1. CuAl2-type Ta2Ni (space group I4/mcm), Ge substituting for Ni, 12.5% Ge: r2SCAN meta-GGA density of electronic states g(E) within roughly 0.4 eV on either side of the Fermi level 0.798 states/eV per atom
2. La2Cu4Ge3As (space group P4mm, #99), Si incorporated on the Ge sublattice (Si_Ge) (site 1 of 3), 1 of 9 replaced: HSEsol density of electronic states g(E) within roughly 0.4 eV on either side of the Fermi level 0.145 states/eV per atom
3. Y5Zr3N8 (space group R-3m, #166), neutral N-site vacancy (V_N) (next to 4 Y and 2 Zr), supercell of 32 atoms: r2SCAN+D3(BJ)-ATM density of electronic states g(E) within roughly 0.4 eV on either side of the Fermi level 0.233 states/eV per atom
4. In2Au4BiSb (space group Pmm2, #25): DFT (PBEsol) density of electronic states g(E) within roughly 0.4 eV on either side of the Fermi level 0.377 states/eV per atom, mixing energy relative to InAu2Bi and InAu2Sb in the Pmma structure -2.941 meV per atom
5. WRu6Al5 (space group Cmmm, #65), neutral W-on-Al antisite defect (W_Al) (site 3 of 3), supercell of 36 atoms: DFT (PBEsol) density of electronic states g(E) within roughly 0.4 eV on either side of the Fermi level 0.426 states/eV per atom
6. Hf3ZrN3 (space group R3m, #160): DFT (PBEsol) density of electronic states g(E) within roughly 0.4 eV on either side of the Fermi level 0.435 states/eV per atom
7. CsCl-type RhIn, Fe incorporated on the In sublattice (Fe_In), 1 of 16 replaced: DFT (PBEsol) density of electronic states g(E) within roughly 0.4 eV on either side of the Fermi level 0.546 states/eV per atom, spin polarisation near the Fermi level -14.21 %, total magnetic moment per cell 3.816 Bohr magnetons, largest single-site spin moment (m_max) 3.245 Bohr magnetons
8. Ti10Si7 (space group P-31m), Al substituting for Si (12-fold site), 1 in 14: DFT-LDA density of electronic states g(E) within roughly 0.4 eV on either side of the Fermi level 0.780 states/eV per atom
9. CrPt6Sb (space group P4/mmm, #123), neutral Cr-on-Sb antisite defect (Cr_Sb), supercell of 32 atoms: r2SCAN meta-GGA density of electronic states g(E) within roughly 0.4 eV on either side of the Fermi level 0.936 states/eV per atom, spin polarisation near the Fermi level 44.60 %, total magnetic moment per cell 18.04 Bohr magnetons, largest single-site spin moment (m_max) 3.426 Bohr magnetons
10. TaWN (space group P31m, #157), S incorporated on the N sublattice (S_N) (site 2 of 2), 1 of 9 replaced: r2SCAN+SOC density of electronic states g(E) within roughly 0.4 eV on either side of the Fermi level 0.472 states/eV per atom
11. WSn3S5Se3 (space group Cm, #8), neutral S-site vacancy (V_S) (site 3 of 3), supercell of 24 atoms: DFT (PBEsol) density of electronic states g(E) within roughly 0.4 eV on either side of the Fermi level 0.120 states/eV per atom
12. Au4In5Sn3 (space group Fmm2), neutral Au vacancy, 24-atom cell: r2SCAN meta-GGA (remark: doubtful) density of electronic states g(E) within roughly 0.4 eV on either side of the Fermi level 0.335 states/eV per atom
13. Sn3GeSi10 (space group Cm, #8), Ga incorporated on the Si sublattice (Ga_Si) (site 9 of 10), 1 of 50 replaced: r2SCAN+SOC density of electronic states g(E) within roughly 0.4 eV on either side of the Fermi level 0.057 states/eV per atom
14. Ta2RhAl3 (space group P63/mmc), Sc substituting for Ta, 1 in 12: HSEsol density of electronic states g(E) within roughly 0.4 eV on either side of the Fermi level 0.443 states/eV per atom
15. B2 cobalt aluminide, Pb incorporated on the Al sublattice (Pb_Al), 1 of 16 replaced: BEEF-vdW density of electronic states g(E) within roughly 0.4 eV on either side of the Fermi level 0.613 states/eV per atom
16. HfZrAl3 (space group C2, #5): vdW-DF2 density of electronic states g(E) within roughly 0.4 eV on either side of the Fermi level 0.555 states/eV per atom